r2SCAN on r2SCAN+rVV10 geometries predicts that reacted GaEt3 (split into C4H10Ga (on O) and C2H5 (on Ga)) on clean β-Ga2O3(010) surface (coverage 0.73 per nm²) (remark: the surface is metastable, as it has a lower form; other products may be lower) has a change in the vacuum energy level from the adsorbate-free to the adsorbate-covered surface of -0.73 eV.
DD-r2SCAN gives interstitial W in α-Al2O3 (space group R-3c) (net spin 2 μB at charge +2 and 1 μB at charge +1) (remark: such barriers missed their lab check, and real ones can be far lower) a Marcus barrier height for electron trapping at the defect with charge +2 of 1.15 eV.
CCSD(T)//ωB97X-D3(BJ) predicts that the protonolysis reaction Ta(OH)3I2(g) + H2O(g) → Ta(OH)4I(g) + HI(g) (remark: the same calculation in ωB97M-V missed its lab check on activation energies; its basis overbinds saddles with such heavy atoms, so the barrier is probably too low) has a 298 K enthalpy of the transition structure for elementary step 1 of 2 on the singlet PES relative to infinitely separated reactants of -18.9 kJ/mol.
r²SCAN gives Ti (space group P6_3/mmc) (remark: not checked against measurements) a bulk ballistic G/A along [2-1-10] (T = 300 K) of 0.612 ×10¹⁵ S/m².
RPBE predicts that interfacial diffusion of C at the Cu(111)/Mo(110) coincidence interface (matched at 10:8 surface cells, rotated by 5.3°, Mo strained by 0.3% and -1.7%) (remark: the same calculation in r2SCAN missed its lab check; an idealized interface) has an excess energy of C on a substitutional site over the most favorable C configuration there of 0.95 eV and a relative energy of interstitial C, referenced to the most stable C state there of 0.00 eV.
r2SCAN-D4/SMD//B3LYP-D4 predicts that the aqueous cleavage of the Si-As bond of SiH2(OH)-AsH2 (a cluster model of arsenic-doped silicon) by HF2⁻ with NH4⁺ (3 further explicit waters, etchant at 1 mol/L, its parts already together, an alternative to the lowest path found, associative path) (remark: this method missed its lab check) has a Gibbs free energy barrier at 25 °C (largest rise from the reactants or any preceding minimum) of 55.9 kJ/mol.
GGA-PBEsol gives the band of the bend of OH bonded to Ge (one mode per cell) at the reacting site before the step Ge-O-H* + HfCl4 → Ge-O-HfCl3* + HCl (earlier: GeCl4 binds at O-H and loses Cl as HCl, then H2O replaces the grafted group's Cl with OH, releasing HCl (three times)) on α-cristobalite SiO2(101) with 4.9 single silanols per nm² (1.6 nm² cell) (remark: not checked against measurements) a surface-normal component of the infrared intensity per cell of 4.1 km/mol.
HSE06 ΔSCF on r2SCAN geometries predicts that a pair made of Zr incorporated on the La sublattice and N incorporated on the O sublattice in hexagonal La2O3 (space group P-3m1) (charge -2, on the O site with 6 La at 2.73 Å, atom: Zr with 1 N at 2.09 Å and 4 O at 2.09 to 2.41 Å, part of the defect) (remark: such values missed their lab check, which had only other elements) has a Zr 3d binding energy minus that of zirconium substituting for lanthanum in charge state +1 of -2.82 eV.
r²SCAN gives a Zn atom (bonded to 4 O; 3.53 Å from the defect) at an O vacancy holding one H (charge -1; as H on metal; the missing O was bonded to 1 In and 3 Zn; nearest metals Zn at 1.7 Å, In at 1.8 Å, Zn at 2.2 Å, Zn at 2.5 Å and Zn at 3.5 Å) in amorphous In-Ga-Zn-O (In:Ga:Zn = 1:1:2) (remark: such values missed their lab check; a learned potential made the glass; it may ionize in a larger cell; metals trap two of the electrons, and in HSE06 such forms are almost never as stable as charge +1) a ⁶⁷Zn NQCC (C_Q) of -14.8 MHz and an electric-field-gradient (EFG) asymmetry η of 0.45.
r2SCAN+rVV10 gives a lone indium (In) atom on free-standing pristine monolayer 1H-WSe2, lattice stretched 4% in both in-plane directions (where it lands, in a periodic sheet of 81 atoms) (remark: the spin state depends on the k-mesh) an ε_HOMO relative to E_vac on the atom's side of -4.04 eV and an E_LUMO vs. vacuum level on the side with the atom of -3.94 eV.
r2SCAN on HSE06 geometries predicts that a pair made of N incorporated on the O sublattice and Hf incorporated on the Y sublattice in cubic Y2O3 (charge +1, spin 1/2, on the Y site with 6 O at a mean 2.28 Å, about C1 symmetry, nucleus: Y with 5 O at 2.21 to 2.31 Å and 1 N at 2.50 Å, 2.5 Å from the atom with the most spin) (remark: the isotropic part lacks core polarization) has a ⁸⁹Y Fermi contact coupling a_iso of -16.5 MHz and an axial component b of the ⁸⁹Y hyperfine tensor (where A∥ = a + 2b) of -6.13 MHz.
ωB97M-V//ωB97X-D3(BJ) gives the protonolysis reaction WH3(O)F(g) + H2(g) → WH4(O)(g) + HF(g) (remark: this method missed its lab check on transition metals' reaction enthalpies) a reaction enthalpy ΔHr (298 K) of 185.6 kJ/mol, a ΔG_rxn (100 °C, 1 bar) of 175.7 kJ/mol, a ΔG_rxn (200 °C, 1 bar) of 173.2 kJ/mol, a ΔG_rxn (300 °C, 1 bar) of 170.9 kJ/mol and a ΔG_rxn (400 °C, 1 bar) of 168.7 kJ/mol.